Simulation summary

* Zr2InGa [Cmmm]: OFR2 DOS near E_F (about ±0.4 eV) 0.632 states/eV per atom
* BaSrAu₂Si₂ [P6̄m2], (3,3) superlattice: r2SCAN DOS near E_F (about ±0.4 eV) 0.556 states/eV per atom
* HfCu [P4/nmm]: MN12-SX DOS near E_F (about ±0.4 eV) 0.431 states/eV per atom
* ReAuGa₂ [Pmma]: HISS DOS near E_F (about ±0.4 eV) 0.275 states/eV per atom
* PtCu₃ [I4/mmm]: BLYP DOS near E_F (about ±0.4 eV) 0.296 states/eV per atom
* ZrTiTa₂V₄Ge₄ [Pmm2], (1,1) superlattice: LDA DOS near E_F (about ±0.4 eV) 0.533 states/eV per atom
* Zr2CuRh [Cmmm], 1 + 1 superlattice: r2SCAN DOS near E_F (about ±0.4 eV) 0.878 states/eV per atom
* Sr₂Mg₄CuAu [Amm2], (1,1) superlattice: r2SCAN DOS near E_F (about ±0.4 eV) 0.513 states/eV per atom
* Mo2W2Ir2PtAg [Pmm2], 1 + 1 superlattice: PBEsol DOS near E_F (about ±0.4 eV) 0.565 states/eV per atom
* TaNbB₄ [P6/mmm], (1,1) superlattice: r2SCAN DOS near E_F (about ±0.4 eV) 0.316 states/eV per atom, Voigt–Reuss–Hill shear modulus 211.0 GPa, aggregate Young's modulus Y (VRH) 514.6 GPa, c11 617.5 GPa, c13 197.1 GPa, c33 460.0 GPa
* Nb₂Ru₄TiAl [P4/mmm], (1,1) superlattice: WC (remark: doubtful: the average over energy may be far from the value at the Fermi level itself, and can even change the other way) DOS near E_F (about ±0.4 eV) 0.706 states/eV per atom
* Ta₂Nb₂FePt [Cmme], (1,1) superlattice: LDA DOS near E_F (about ±0.4 eV) 0.989 states/eV per atom
* AgAuCu₂Co₂Sn₂ [Pmmm], (2,2) superlattice: HSE06 (remark: doubtful: the cell isn't fully relaxed) DOS near E_F (about ±0.4 eV) 0.244 states/eV per atom, spin polarization near the Fermi level -12.34 %, max. atomic spin moment m_s 2.093 μB
* V2CoNiSi2 [P-6m2], 1 + 1 superlattice: vdW-DF3-opt1 DOS near E_F (about ±0.4 eV) 1.004 states/eV per atom
* TaNbRu2Co2Al2 [P-4m2], 2 + 2 superlattice: LDA+SOC DOS near E_F (about ±0.4 eV) 0.741 states/eV per atom, max. atomic spin moment m_s 0.674 μB, largest absolute orbital contribution to an atom's magnetic moment 0.021 μB
* HfTiV₆ [P2₁/m], (2,2) superlattice: PBEsol DOS near E_F (about ±0.4 eV) 1.560 states/eV per atom